Computed values

When BaSn2Te3 (P-3m1, #164) (carriers: both) is calculated with PBEsol, with HSE06's band energies, the best-axis electron mobility from a full-matrix-element calculation is 280 cm² V⁻¹ s⁻¹, the basal-plane electron mobility (tetragonal, trigonal or hexagonal crystal) is 280 cm² V⁻¹ s⁻¹, the electron mobility along [001] (tetragonal) or [0001] (trigonal or hexagonal) is 83 cm² V⁻¹ s⁻¹, the electron weighted mobility μw (mobility × DOS mass^(3/2)) is 26 cm² V⁻¹ s⁻¹, the electron transport relaxation time τe is 25 fs and the magnitude of the Seebeck coefficient at an electron concentration of 10¹⁸ cm⁻³ in that model is 300 μV/K.
When NaInO2 (R-3m) (carriers: electrons) is calculated with PBEsol, with HSE06's band energies, the best-axis electron mobility from a full-matrix-element calculation is 250 cm² V⁻¹ s⁻¹, the basal-plane electron mobility (tetragonal, trigonal or hexagonal crystal) is 250 cm² V⁻¹ s⁻¹, the mobility of electrons parallel to the crystallographic c axis is 180 cm² V⁻¹ s⁻¹, the electron weighted mobility μw (mobility × DOS mass^(3/2)) is 38 cm² V⁻¹ s⁻¹, the electron transport relaxation time τe is 40 fs and the magnitude of the Seebeck coefficient at an electron concentration of 10¹⁸ cm⁻³ in that model is 290 μV/K.
When rutile GeO2 (P42/mnm) (carriers: electrons) is calculated with PBEsol, with HSE06's band energies, the best-axis electron mobility from a full-matrix-element calculation is 510 cm² V⁻¹ s⁻¹, the basal-plane electron mobility (tetragonal, trigonal or hexagonal crystal) is 360 cm² V⁻¹ s⁻¹, the electron mobility along [001] (tetragonal) or [0001] (trigonal or hexagonal) is 510 cm² V⁻¹ s⁻¹, the electron weighted mobility μw (mobility × DOS mass^(3/2)) is 60 cm² V⁻¹ s⁻¹, the electron transport relaxation time τe is 65 fs and the magnitude of the Seebeck coefficient at an electron concentration of 10¹⁸ cm⁻³ in that model is 280 μV/K.
We ran PBEsol, with HSE06's band energies on YAg3Te3 (P-31m, #162) (carriers: electrons) (remark: not converged) and found that its best-axis electron mobility from a full-matrix-element calculation is 300 cm² V⁻¹ s⁻¹, its electron mobility along [001] (tetragonal) or [0001] (trigonal or hexagonal) is 300 cm² V⁻¹ s⁻¹, its electron weighted mobility μw (mobility × DOS mass^(3/2)) is 30 cm² V⁻¹ s⁻¹, its electron transport relaxation time τe is 35 fs, its magnitude of the Seebeck coefficient at an electron concentration of 10¹⁸ cm⁻³ in that model is 310 μV/K and its DOS effective mass m*d of electrons with HSE06 band energies is 0.30 m_0.
We ran PBEsol, with HSE06's band energies on Zn2AuAlSe4 (I-42m, #121) (carriers: electrons) and found that its best-axis electron mobility from a full-matrix-element calculation is 800 cm² V⁻¹ s⁻¹, its basal-plane electron mobility (tetragonal, trigonal or hexagonal crystal) is 730 cm² V⁻¹ s⁻¹, its electron mobility along [001] (tetragonal) or [0001] (trigonal or hexagonal) is 800 cm² V⁻¹ s⁻¹, its electron weighted mobility μw (mobility × DOS mass^(3/2)) is 35 cm² V⁻¹ s⁻¹, its electron transport relaxation time τe is 59 fs and its magnitude of the Seebeck coefficient at an electron concentration of 10¹⁸ cm⁻³ in that model is 220 μV/K.
We ran PBEsol, with HSE06's band energies on BaZn2P2 (P-3m1, #164) (carriers: electrons) and found that its best-axis electron mobility from a full-matrix-element calculation is 87 cm² V⁻¹ s⁻¹, its basal-plane electron mobility (tetragonal, trigonal or hexagonal crystal) is 87 cm² V⁻¹ s⁻¹, its electron mobility along [001] (tetragonal) or [0001] (trigonal or hexagonal) is 22 cm² V⁻¹ s⁻¹, its electron weighted mobility μw (mobility × DOS mass^(3/2)) is 200 cm² V⁻¹ s⁻¹, its electron transport relaxation time τe is 17 fs and its magnitude of the Seebeck coefficient at an electron concentration of 10¹⁸ cm⁻³ in that model is 550 μV/K.
We ran PBEsol, with HSE06's band energies on Na2PtH4 (I4/mmm) (carriers: electrons) and found that its best-axis electron mobility from a full-matrix-element calculation is 43 cm² V⁻¹ s⁻¹, its basal-plane electron mobility (tetragonal, trigonal or hexagonal crystal) is 32 cm² V⁻¹ s⁻¹, its electron mobility along [001] (tetragonal) or [0001] (trigonal or hexagonal) is 43 cm² V⁻¹ s⁻¹, its electron weighted mobility μw (mobility × DOS mass^(3/2)) is 14 cm² V⁻¹ s⁻¹, its electron transport relaxation time τe is 11 fs and its magnitude of the Seebeck coefficient at an electron concentration of 10¹⁸ cm⁻³ in that model is 400 μV/K.
When MgHgSi2P4 (I-4, #82) (carriers: both) is calculated with PBEsol, with HSE06's band energies, the best-axis electron mobility from a full-matrix-element calculation is 470 cm² V⁻¹ s⁻¹, the basal-plane electron mobility (tetragonal, trigonal or hexagonal crystal) is 460 cm² V⁻¹ s⁻¹, the electron mobility along [001] (tetragonal) or [0001] (trigonal or hexagonal) is 230 cm² V⁻¹ s⁻¹, the electron weighted mobility μw (mobility × DOS mass^(3/2)) is 170 cm² V⁻¹ s⁻¹, the electron transport relaxation time τe is 89 fs and the magnitude of the Seebeck coefficient at an electron concentration of 10¹⁸ cm⁻³ in that model is 370 μV/K.
When beryllium diphosphide (C2/c, #15) (carriers: electrons) is calculated with PBEsol, with HSE06's band energies, the best-axis electron mobility from a full-matrix-element calculation is 560 cm² V⁻¹ s⁻¹, the electron weighted mobility μw (mobility × DOS mass^(3/2)) is 710 cm² V⁻¹ s⁻¹, the electron transport relaxation time τe is 120 fs, the magnitude of the Seebeck coefficient at an electron concentration of 10¹⁸ cm⁻³ in that model is 460 μV/K, the share of electron resistivity from LA and TA phonon scattering (nearest 5%) is 20 % and the DOS effective mass m*d of electrons with HSE06 band energies is 1.33 m_0.
When CuHgZnAlS4 (I-4, #82) (carriers: electrons) is calculated with PBEsol, with HSE06's band energies, the best-axis electron mobility from a full-matrix-element calculation is 350 cm² V⁻¹ s⁻¹, the basal-plane electron mobility (tetragonal, trigonal or hexagonal crystal) is 350 cm² V⁻¹ s⁻¹, the electron mobility along [001] (tetragonal) or [0001] (trigonal or hexagonal) is 330 cm² V⁻¹ s⁻¹, the electron weighted mobility μw (mobility × DOS mass^(3/2)) is 33 cm² V⁻¹ s⁻¹, the electron transport relaxation time τe is 43 fs and the magnitude of the Seebeck coefficient at an electron concentration of 10¹⁸ cm⁻³ in that model is 260 μV/K.
When CuAlS2 (P-4m2) (carriers: electrons) is calculated with PBEsol, with HSE06's band energies, the best-axis electron mobility from a full-matrix-element calculation is 570 cm² V⁻¹ s⁻¹, the basal-plane electron mobility (tetragonal, trigonal or hexagonal crystal) is 560 cm² V⁻¹ s⁻¹, the electron mobility along [001] (tetragonal) or [0001] (trigonal or hexagonal) is 570 cm² V⁻¹ s⁻¹, the electron weighted mobility μw (mobility × DOS mass^(3/2)) is 76 cm² V⁻¹ s⁻¹, the electron transport relaxation time τe is 88 fs and the magnitude of the Seebeck coefficient at an electron concentration of 10¹⁸ cm⁻³ in that model is 280 μV/K.
We ran PBEsol, with HSE06's band energies on CuBe2BS4 (I-42m, #121) (carriers: electrons) and found that its best-axis electron mobility from a full-matrix-element calculation is 680 cm² V⁻¹ s⁻¹, its basal-plane electron mobility (tetragonal, trigonal or hexagonal crystal) is 680 cm² V⁻¹ s⁻¹, its electron mobility along [001] (tetragonal) or [0001] (trigonal or hexagonal) is 290 cm² V⁻¹ s⁻¹, its electron weighted mobility μw (mobility × DOS mass^(3/2)) is 180 cm² V⁻¹ s⁻¹, its electron transport relaxation time τe is 140 fs and its magnitude of the Seebeck coefficient at an electron concentration of 10¹⁸ cm⁻³ in that model is 350 μV/K.
When BeAl2C2 (I-42d, #122) (carriers: electrons) is calculated with PBEsol, with HSE06's band energies, the best-axis electron mobility from a full-matrix-element calculation is 2000 cm² V⁻¹ s⁻¹, the basal-plane electron mobility (tetragonal, trigonal or hexagonal crystal) is 2000 cm² V⁻¹ s⁻¹, the electron mobility along [001] (tetragonal) or [0001] (trigonal or hexagonal) is 1100 cm² V⁻¹ s⁻¹, the electron weighted mobility μw (mobility × DOS mass^(3/2)) is 260 cm² V⁻¹ s⁻¹, the electron transport relaxation time τe is 270 fs and the magnitude of the Seebeck coefficient at an electron concentration of 10¹⁸ cm⁻³ in that model is 300 μV/K.